Computed values

Formula, Space group, System, Functional, Remark, Result
Ag_S in free-standing monolayer 2H-MoS2, -, -, rev-vdW-DF2, not checked against measurements, formation energy when neutral (from fcc Ag and α-S) 3.34 eV
cubic indium(III) oxide, -, "Al(In) defect, charge +1, spin 1/2, on the In site with 6 O at a mean 2.19 Å, about C2 symmetry, nucleus: In with 6 O at 2.13 to 2.25 Å, 4.21 Å from the atom with the most spin, mean of 2 alike", HSE, the isotropic part lacks core polarization, isotropic part of the ¹¹⁵In hyperfine interaction -8.46 MHz; ¹¹⁵In anisotropic HF coupling A_aniso (A∥ = A_iso + 2A_aniso) 0.26 MHz
silicon-I, -, "(As(Si)–C(Si)) defect complex, in its lowest form at each charge", DD-r2SCAN, -, "P_min (q = -1, EF at VBM), lowest principal value of the elastic dipole tensor Pij (P > 0 for expansion) -17.0 eV; middle of the three eigenvalues of the elastic dipole P, charge state q = -1, Fermi level pinned at the VBM, P > 0 for expansion -17.0 eV; largest principal value of the elastic dipole tensor in charge state -1 with the Fermi level at the VBM (positive for lattice expansion) 4.0 eV"
Cu(111) (clean surface), -, "surface Cu atom (bonded to 9 Cu, and to I of the adsorbate; level with the adsorbate-free surface's top heavy atom; one of 9 alike) beside reacted SiI4 (split into ISi (on Cu) and 3 × I (on Cu)), coverage 1.14 per nm²", PBEsol ΔSCF on r2SCAN+rVV10 geometries, "its lab check passed, but had no case like this; other products may be lower", Cu 2p3/2 XPS peak position on a Fermi-referenced binding-energy scale calibrated with one measured line 932.69 eV; ΔEB(Cu 2p3/2) relative to the substrate line -0.12 eV
one Ti atom on free-standing graphene with a four-atom hole (one C and its three neighbours) whose 6 rim atoms each carry one H, -, "where it lands, in a periodic sheet of 74 atoms", r2SCAN+rVV10, -, work function on the side with the atom 3.86 eV
single interstitial Sn atom in a-InGaZnO4, -, Fermi level at mid-gap, r2SCAN+rVV10 on r2SCAN geometries, not checked against measurements; a learned potential made the glass, lowest-energy charge state 4 e
"Ar–Y pair (neutral atoms, isolated)", -, "lowest electronic state found, classical scattering by the repulsive part of the potential, by centre-of-mass energy", scalar-relativistic Hartree-Fock, not checked against measurements, momentum transfer cross-section σmt at a collision energy of 100 eV 4.52 Å²; momentum transfer cross-section σmt at a collision energy of 300 eV 2.57 Å²; momentum transfer cross-section σmt at a collision energy of 1000 eV 1.23 Å²; momentum transfer cross-section σmt at a collision energy of 3000 eV 0.586 Å²
a-Ga2O3, -, "O atom (bonded to 3 Ga; 2.68 Å from the defect) at an O vacancy holding two H (charge 0; as two H on metals; the missing O was bonded to 4 Ga; nearest metals Ga at 1.8 Å, Ga at 2.1 Å, Ga at 2.2 Å, Ga at 2.3 Å and Ga at 3.2 Å)", r²SCAN, not checked against measurements; a learned potential made the glass; with the core hole its sign may differ, "ΔEB(O 1s, initial state) with respect to the pristine-film O average -0.27 eV; initial-state O 1s core-level binding energy shift relative to the same atom in the defect-free structure -0.11 eV"
otherwise clean Si(001)-(2×1) with a Ge top layer, -, "reaction SiH2* → Si* + H2(g) (elimination from an adsorbed fragment; the group's H leaves with one of its own H atoms) bridging the two atoms of one dimer (Ge and Ge), 2.36 nm² cell", transition-state theory on rev-vdW-DF2//r2SCAN+rVV10, not checked against measurements; a higher saddle may lie on the way, log10 k (k in s⁻¹) at 400 °C 1.1; log10 k (k in s⁻¹) at 600 °C 3.8; log10 k (k in s⁻¹) at 800 °C 5.6; log10 k (k in s⁻¹) at 1000 °C 6.7
reaction 2 RhCp(CO)2(g) + 11 AlH(CH3)2(g) → Rh2Al9(s) + 2 AlCp(g) + 5/2 C2H2(g) + 4 CO(g) + 2 H2(g) + 17 CH4(g), -, -, rev-vdW-DF2, "this method missed its lab check, putting depositions too far uphill", ΔEel for the reaction -9.80 eV; reaction free energy at 200 °C with each gas at 1 bar -15.07 eV; reaction free energy at 300 °C with each gas at 1 bar -16.26 eV; reaction free energy at 400 °C with each gas at 1 bar -17.40 eV
"bare Ge(100), with buckled dimers (p(2×2))", -, "reacted InMe3 (split into C2H6In (on Ge) and CH3 (on Ge)), coverage 0.78 per nm²", r2SCAN on r2SCAN+rVV10 geometries, other products may be lower, adsorbate-induced vacuum level shift relative to the adsorbate-free surface -0.48 eV
reaction Cu(CH3C(O)CHC(CH2)O)(acac)* → Cu(acac)* + CH3C(O)CHC(CH2)O* on Al-terminated θ-CuAl2(001), -, acac: acetylacetonate, harmonic transition-state theory on RPBE//rev-vdW-DF2, the surface itself rearranges, "common logarithm of the rate constant of the back reaction in s⁻¹ per site, at 300 °C and unit coverages 1.7"
quartz (silicon dioxide), #154, "C(O) defect, charge 0, spin 1, about C1 symmetry, nucleus: O with 2 Si at 1.61 to 1.62 Å, 2.79 Å from the atom with the most spin", PBEsol on HSE06 geometries, -, Fermi contact hyperfine coupling a_iso of ¹⁷O -1.24 MHz; anisotropic ¹⁷O hyperfine coupling constant b (A∥ = a + 2b) -2.48 MHz; ¹⁷O quadrupole coupling constant -4.85 MHz; net spin within the atom's Voronoi cell 0.035 electrons
first transition structure in the reaction where the H2F3⁻ anion cleaves the Si–N bond of Si(OH)3–NH2 (a molecular model of silicon nitride) in water, -, "3 further explicit waters, etchant at 1 mol/L, associative path; at this point: Si-F forms and H transfer", ωB97M-V/SMD//B3LYP-D4, -, Wiberg index of the scissile Si–N bond to the leaving group 0.51; charge of the central Si in Knizia's intrinsic atomic orbital scheme 1.90 e; q_IAO(leaving N) -0.78 e; Si-F WBO (bond being formed) 0.14
substitutional Nb on the W site in freestanding WSi2N4 monolayer, -, -, r2SCAN+rVV10+SOC, a carrier spreads over the cell; such values missed their lab check, (0/-1) thermodynamic transition level above the valence band edge 0.45 eV; (0/-1) thermodynamic transition level below the conduction band edge 1.78 eV; (0/-1) transition level referenced to vacuum -4.76 eV
bare Ru(0001), -, "reaction HfI4 → HfI4* (between the inhibitors) at a full inhibitor layer of 3-hexyne (bound by hexyne → C6H9* + ½ H2; 3.2 per nm²), less one molecule per cell,, 1.57 nm² cell, gas at 10 Pa", transition-state theory on rev-vdW-DF2//r2SCAN+rVV10, "not checked against measurements; from a constrained structure, not a true saddle; the inhibitors move aside, over an unknown barrier; the top may be a constrained point on the way into the layer; with estimated vibrations", "activation energy of the reaction from the adsorbed state, from the local Arrhenius slope at 250 °C 0.51 eV; base-10 logarithm of the unimolecular rate constant from the adsorbed state in s⁻¹ at 250 °C 8.5; log10(k_−1/s⁻¹) for the reverse step at 250 °C -13.0; lg of the reactive collision probability at the surface at 250 °C -5.9"
TiCl4 on clean Mo(110), -, "coverage 0.89 per nm², intact", vdW-DF2, "the same calculation in r2SCAN+rVV10 missed its lab check; partly dissociated, with a bond stretched by over 18%; at best metastable, as a reacted form is lower in r2SCAN+rVV10", ΔE_ads (negative means binding) -2.34 eV
amorphous Y2Si2O7, -, "reaction Si-O + H2O → Si-OH + H-O of one molecule with one Si-O bond, at one 1.64 Å bond picked as typical, with the attacked Si bonded to 4 O, and the leaving O to 1 Si and 2 Y at angles of 97° and 124° to the bond", transition-state theory on r2SCAN+rVV10, "not checked against measurements; a learned potential made the glass; other bonds change too; may be several orders of magnitude too high; the search is unsure in glasses with a metal; the highest of 2 saddles; includes the molecule's move from another atom, where it may react more easily; a higher saddle may lie on the way; no tunnelling or back reaction", log10 of the rate constant in s⁻¹ from the pre-reaction complex at 25 °C -11.0
the reaction 2 Ir(acac)(CO)2(g) + 11 AlH3(N(CH3)3)(g) → Ir2Al9(s) + 2 AlH2(acac)(g) + 11 N(CH3)3(g) + 4 CO(g) + 29/2 H2(g), -, acac: acetylacetonate, ωB97M-V with measured sublimation enthalpies and rev-vdW-DF2's formation energy of the solid, this method missed its lab check, ΔH_rxn(298 K) -5.55 eV
"In-Ga-Zn oxide (amorphous, 2:2:1 metal atomic ratio)", -, "O atom (bonded to 3 In and 1 Ga; 3.63 Å from the defect) at interstitial H (charge -1; as a hydroxyl; nearest metals In at 2.6 Å, In at 2.6 Å, In at 2.8 Å, Zn at 3.1 Å and In at 3.2 Å)", r²SCAN, "such values missed their lab check; a learned potential made the glass; metals trap two of the electrons, and in HSE06 such forms are almost never as stable as charge +1; includes a lasting rearrangement of the glass", ¹⁷O quadrupolar coupling constant C_Q 3.78 MHz; EFG tensor asymmetry 0.33
gas-phase ion-pair formation e⁻ + GeMeEt → GeEt⁺ + CH3⁻ + e⁻, -, -, ωB97M-V//ωB97X-D3(BJ), not checked against measurements, reaction threshold energy from thermochemistry at 0 K 9.43 eV
rhombohedral InGaZnO4 (R3m) with La substituting for 25% of the Zn (3.1×10²¹ dopants per cm³), -, "crystal with Ga and Zn in separate layers, periodic array of neutral dopants, at the undoped r2SCAN lattice, no spin-orbit coupling", TASK on r2SCAN geometries, not checked against measurements, EC(doped) − EC(undoped) with the host cores aligned -0.056 eV; conduction-band-edge spectral weight after doping 88 %; CBM weight on La 2.7 %
low-density non-crystalline InGaZnO4 (mass density 5.24 g/cm³), -, "In atom (bonded to 6 O; 3.86 Å from the defect) at an O vacancy (charge 0; the missing O was bonded to 1 In, 2 Ga and 1 Zn; nearest metals Zn at 1.7 Å, Ga at 1.8 Å, Ga at 1.9 Å, In at 2.5 Å and Zn at 3.7 Å)", r²SCAN, "such values missed their lab check, which had only other elements; a learned potential made the glass", C_Q(¹¹⁵In) 297 MHz; EFG tensor asymmetry 0.79
Pd3Si, Pnma, -, r2SCAN+rVV10//rev-vdW-DF2, not checked against measurements; counts from a falsely ferromagnetic state of an element, harmonic formation free energy at 200 °C -0.617 eV per atom; harmonic formation free energy at 300 °C -0.619 eV per atom; harmonic formation free energy at 400 °C -0.620 eV per atom